compound  space group  case  method  result
MoSe2TaTe2  P3m1  +1.6% biaxial strain in the (0001) plane  BEEF-vdW  DOS within ~0.2 eV of EF 0.510 states/eV per atom; E_strain 5.806 meV per atom; average in-plane normal stress (+ tensile, − compressive) 2.330 GPa
BiCdIO2  I4mm  -  HSE06  average volume per atom 21.0 Å^3/atom